According to DD-r2SCAN, platinum at an interstitial site (Pt_i) in diamond cubic Si (M_tot = 1 μ_B at q = +1, M_tot = 0 μ_B at q = 0) (remark: such values missed their lab check) has a vertical PL energy, conduction band electron captured by the defect at q = +1 of 1.02 eV and a vertical photoionization energy for hole emission from charge state +1 of 0.13 eV.

According to DFT-r2SCAN, interstitial C in monoclinic ZrO2 (P21/c) (net spin 1 μB at charge -1 and 0 μB at charge -2, in a metastable form at charge -1) (remark: one charge is never the lowest (negative U); such energies were too low in their lab check) has a vertical PL energy, conduction band electron captured by the defect at q = -1 of 0.63 eV and a vertical defect-to-conduction-band transition energy, initial charge -2 of 2.65 eV.

According to DD-r2SCAN, the vacancy–lutetium complex (VO–LuHf) in m-HfO2 (on O bonded to 3 Hf at 2.08 Å on average, magnetization 0 μB per cell at charge +1 and 1 μB per cell at charge 0, not the lowest-energy form at charge 0) (remark: the host also self-traps holes; such values missed their lab check) has an E_em for hole capture at q = 0 (vertical, if radiative) of 3.03 eV and a vertical photoionization energy for hole emission from charge state +1 of 5.75 eV.

At the DD-r2SCAN level, lanthanum-site carbon (CLa) in A-type La2O3 (M_tot = 2 μ_B at q = -3, M_tot = 1 μ_B at q = -4) (remark: the same atoms are lower as another defect; the host also self-traps holes; such values missed their lab check) shows an E_em for hole capture at q = -4 (vertical, if radiative) of 3.78 eV and a vertical photoionization energy for hole emission from charge state -3 of 5.89 eV.

At the DD-r2SCAN level, a vacancy of O next to a vacancy of O in α-Al2O3 (R-3c) (net spin 0 μB at charge +2 and 1 μB at charge +1) (remark: such values missed their lab check) shows a vertical PL energy, conduction band electron captured by the defect at q = +2 of 4.14 eV, a vertical defect-to-conduction-band transition energy, initial charge +1 of 6.50 eV, an E_em for hole capture at q = +1 (vertical, if radiative) of 3.65 eV and a vertical photoionization energy for hole emission from charge state +2 of 6.01 eV.

At the DFT-r2SCAN level, the vacancy–zinc complex (VAs–ZnGa) in zinc-blende GaAs (M_tot = 0 μ_B at q = +2, M_tot = 1 μ_B at q = +1) (remark: one charge is never the lowest (negative U); such energies were too low in their lab check) shows a vertical PL energy, conduction band electron captured by the defect at q = +2 of 0.36 eV and a vertical photoionization energy for hole emission from charge state +2 of 0.60 eV.

According to HISS, gallium-site calcium (CaGa) in beta-Ga2O3 (Ga site with 6 O ligands, mean bond length 2.00 Å, net spin moment 1 μB when the charge is 0 and 0 μB when it is -1) (remark: the host also self-traps holes; such values missed their lab check) has an E_em for hole capture at q = -1 (vertical, if radiative) of 0.06 eV and a vertical photoionization energy for hole emission from charge state 0 of 2.90 eV.

According to HISS, an oxygen substitutional (OC) in C (Fd-3m, no. 227) (M_tot = 0 μ_B at q = 0, M_tot = 1 μ_B at q = -1) (remark: the spin is unsure; may be a broken-symmetry spin state; such values missed their lab check) has a vertical PL energy, conduction band electron captured by the defect at q = 0 of 1.09 eV, a vertical defect-to-conduction-band transition energy, initial charge -1 of 1.61 eV, an E_em for hole capture at q = -1 (vertical, if radiative) of 4.41 eV and a vertical photoionization energy for hole emission from charge state 0 of 4.93 eV.

According to DFT-HSE06, Cd on Ga's site next to Cd on Ga's site in wurtzite GaN (P63mc) (net spin 3 μB at charge +1 and 2 μB at charge 0) (remark: the spin is unsure; such energies were too low in their lab check) has a vertical PL energy, conduction band electron captured by the defect at q = +1 of 2.80 eV and a vertical photoionization energy for hole emission from charge state +1 of 0.41 eV.

At the HISS level, oxygen-site nitrogen (NO) in anatase TiO2 (μ_tot(q = +6) = 1 μB, μ_tot(q = +5) = 0 μB, q = +5 in a metastable atomic configuration) (remark: it has rearranged away from the named sites; one charge is never the lowest (negative U); an unsure charge correction; such values missed their lab check) shows a vertical PL energy, conduction band electron captured by the defect at q = +6 of 0.16 eV and a vertical defect-to-conduction-band transition energy, initial charge +5 of 4.05 eV.

According to DD-r2SCAN, Ge on Hf's site in HfZrO4 (Pc) (net spin 1 μB at charge -1 and 0 μB at charge -2) (remark: one charge is never the lowest (negative U); the host also self-traps holes; such values missed their lab check) has an E_em for hole capture at q = -2 (vertical, if radiative) of 2.78 eV and a vertical photoionization energy for hole emission from charge state -1 of 5.39 eV.

According to DFT-r2SCAN, the magnesium–magnesium complex (MgSi–MgSi) in 4H-SiC (P63mc, no. 186) (hexagonal and quasi-cubic Si sites, net spin 5 μB at charge +1 and 4 μB at charge 0, metastable configuration at charge 0) (remark: the spin is unsure; one charge would lose its carrier to a band; such energies were too low in their lab check) has a vertical PL energy, conduction band electron captured by the defect at q = +1 of 2.46 eV and a vertical photoionization energy for hole emission from charge state +1 of 0.15 eV.

At the DFT-HSE06 level, Zn on Y's site in cubic Y2O3 (Ia-3) (on the Y site with 6 O neighbours at a mean 2.28 Å, net spin 2 μB at charge +1 and 1 μB at charge 0) (remark: the same atoms are lower as another defect; such energies were too low in their lab check) shows a vertical PL energy, conduction band electron captured by the defect at q = +1 of 3.64 eV.

According to DFT-r2SCAN, the vacancy–calcium complex (VAl–CaAl) in wurtzite AlN (μ_tot(q = -1) = 1 μB, μ_tot(q = -2) = 2 μB, q = -2 in a metastable atomic configuration) (remark: the spin is unsure; a lower electronic state was found; the pair isn't bound at some charges; such energies were too low in their lab check) has a vertical PL energy, conduction band electron captured by the defect at q = -1 of 0.14 eV, a vertical defect-to-conduction-band transition energy, initial charge -2 of 2.55 eV, an E_em for hole capture at q = -2 (vertical, if radiative) of 2.36 eV and a vertical photoionization energy for hole emission from charge state -1 of 4.76 eV.

At the DD-r2SCAN level, magnesium-site lithium (LiMg) in periclase (MgO) (M_tot = 1 μ_B at q = 0, M_tot = 0 μ_B at q = -1) (remark: such values missed their lab check) shows a vertical PL energy, conduction band electron captured by the defect at q = 0 of 5.65 eV and a vertical photoionization energy for hole emission from charge state 0 of 2.97 eV.

At the HISS level, indium-site rhodium (RhIn) in zinc-blende InP (M_tot = 1 μ_B at q = +1, M_tot = 2 μ_B at q = 0) (remark: the spin is unsure; such values missed their lab check) shows a vertical PL energy, conduction band electron captured by the defect at q = +1 of 1.00 eV, a vertical defect-to-conduction-band transition energy, initial charge 0 of 1.45 eV, an E_em for hole capture at q = 0 (vertical, if radiative) of 0.28 eV and a vertical photoionization energy for hole emission from charge state +1 of 0.72 eV.

At the DD-r2SCAN level, the hydrogen–fluorine complex (H_i–F_i) in cubic In2O3 (M_tot = 1 μ_B at q = +1, M_tot = 0 μ_B at q = 0) (remark: such values missed their lab check) shows a vertical PL energy, conduction band electron captured by the defect at q = +1 of 1.61 eV.

At the HISS level, germanium-site copper (CuGe) in tetragonal GeO2 (M_tot = 3 μ_B at q = 0, M_tot = 2 μ_B at q = -1) (remark: such values missed their lab check) shows a vertical PL energy, conduction band electron captured by the defect at q = 0 of 2.77 eV and a vertical photoionization energy for hole emission from charge state 0 of 2.27 eV.

At the DFT-HSE06 level, the vacancy–magnesium complex (VZn–MgZn) in InGaZnO4 (P2/m, no. 10) (ordered cation arrangement, net magnetization 1 μB (q = -1), 0 μB (q = -2)) (remark: one charge is never the lowest (negative U); such energies were too low in their lab check) shows a vertical PL energy, conduction band electron captured by the defect at q = -1 of 0.47 eV, a vertical defect-to-conduction-band transition energy, initial charge -2 of 2.70 eV, an E_em for hole capture at q = -2 (vertical, if radiative) of 0.32 eV and a vertical photoionization energy for hole emission from charge state -1 of 2.55 eV.

According to DFT-HSE06, the vacancy–boron complex (VSi–BSi) in zinc-blende Si0.5Ge0.5 (ordered alloy, total magnetic moment 0 μB for q = +1 and 1 μB for q = 0) (remark: the same atoms are lower as another defect; such energies were too low in their lab check) has a vertical PL energy, conduction band electron captured by the defect at q = +1 of 0.83 eV, a vertical defect-to-conduction-band transition energy, initial charge 0 of 1.07 eV and a vertical photoionization energy for hole emission from charge state +1 of 0.26 eV.

At the DFT-HSE06 level, the vacancy–copper complex (VO–CuZn) in wurtzite ZnO (M_tot = 1 μ_B at q = +2, M_tot = 0 μ_B at q = +1) (remark: such energies were too low in their lab check) shows a vertical PL energy, conduction band electron captured by the defect at q = +2 of 0.12 eV, a vertical defect-to-conduction-band transition energy, initial charge +1 of 1.80 eV, an E_em for hole capture at q = +1 (vertical, if radiative) of 0.74 eV and a vertical photoionization energy for hole emission from charge state +2 of 2.43 eV.